Computed values

Compound & Case & Functional & Remark & Result \\
\hline
m-HfO2(-111) with surface hydroxyls present as bridging OH (2.3 nm⁻²) and terminal OH (2.3 nm⁻²) & MoF6 adsorbed, 1.31 nm² supercell & ωB97M-V//r²SCAN+rVV10 & not checked against measurements; includes a rearrangement of the surface; the adsorbed molecule has a nearly broken bond; the reference surface relaxed to a lower form & adsorption energy for molecular (undissociated) adsorption, negative if favourable -2.62 eV \\
bare Mo(110) surface & Mo(CO)6 adsorbed on a full inhibitor layer of acetic acid (bound by AcOH → C2H3O* + O* + ½ H2; 3.9 per nm²), less one molecule per cell,, 1.54 nm² supercell & rev-vdW-DF2//r²SCAN+rVV10 & not checked against measurements & adsorption energy for molecular (undissociated) adsorption, negative if favourable -0.63 eV \\
bare W(110) surface & reaction [C6H5N]H* + Hf(OiPr)4 → [C6H5N]Hf(OiPr)3* + iPrOH (Hf(OiPr)4 = tetraisopropoxohafnium) at a full inhibitor layer of aniline (bound by aniline → C6H6N* + ½ H2; 2.7 per nm²), 1.48 nm² supercell & r²SCAN+rVV10 & not checked against measurements; an unconfirmed saddle & saddle-point energy relative to the isolated reactants -0.40 eV; barrier height measured from the adsorbed state 0.97 eV \\
bare Cu(111) surface & reaction Mn(EtCp)2 → C14H17Mn* + H* (by C-H scission; Mn(EtCp)2 = bis(ethylcyclopentadienyl)manganese), 0.88 nm² supercell & r²SCAN+rVV10 & crowded by its periodic images & C–H separation at the saddle point for the bond that breaks 1.63 Å; lower bound for the imaginary normal-mode frequency of the first-order saddle point 386 cm^-1 \\
a-SiO2 in the dried state (surface concentration of free OH: 1.4/nm²) with Si sites that are strained and exposed & reaction C6H6N* + H2 → aniline + H* at a full inhibitor layer of aniline (bound by aniline → C6H6N* + H*; 1.4 per nm²), 1.45 nm² supercell & ωB97M-V//r²SCAN+rVV10 & r2SCAN+rVV10 missed its lab check on layers' densities and losses; one patch of a glass that a learned potential made; the slab has a lower form & reaction energy from the separated reactants to the adsorbed products 0.58 eV; reaction energy between isolated reactants and isolated products 1.19 eV; energy of the separated products relative to the separated reactants, with surface annealing 0.94 eV; E_des of the gaseous product 0.61 eV \\
pristine TiN(100) & reaction [C6H6N]* + LaCp3 → C5H5* + [C6H6N]La(C5H5)2 (LaCp3 = tris(cyclopentadienyl)lanthanum) at a full inhibitor layer of aniline (bound by aniline → C6H6N* + ½ H2; 4.5 per nm²), 1.78 nm² supercell & optB88-vdW//r²SCAN+rVV10 & not checked against measurements; an inhibitor lifts off the surface, over an unknown barrier; from a constrained structure, not a true saddle; its electronic state is in doubt & saddle-point energy relative to the isolated reactants 2.09 eV; barrier height measured from the adsorbed state 3.08 eV \\
bare Ru(10-10) & reaction MoOCl4 → MoOCl3* + Cl*, 0.92 nm² cell & r²SCAN+rVV10 & other bonds change too; r2SCAN+rVV10's magnetism here may be an artefact & Mo–Cl separation at the saddle point for the bond that breaks 3.34 Å; lower bound for the imaginary normal-mode frequency of the first-order saddle point 68 cm^-1; zero-point energy of the transition state less that of the separated reactants -0.01 eV \\
H–Si(110) (every top-layer Si singly H-terminated) & reaction Si-H* + HfCl4 → Si-HfCl3* + HCl, 1.25 nm² supercell, gas pressure 10 Pa & transition-state theory on HSE06-D3(BJ)//r²SCAN+rVV10 & r2SCAN+rVV10 missed its lab check on sticking probabilities; with estimated vibrations & base-10 logarithm of the per-site net rate in s⁻¹ at 150 °C, assuming no competing reactions -18.6; base-10 logarithm of the per-site net rate in s⁻¹ at 250 °C, assuming no competing reactions -15.1; base-10 logarithm of the per-site net rate in s⁻¹ at 350 °C, assuming no competing reactions -12.7; base-10 logarithm of the per-site net rate in s⁻¹ at 450 °C, assuming no competing reactions -10.9 \\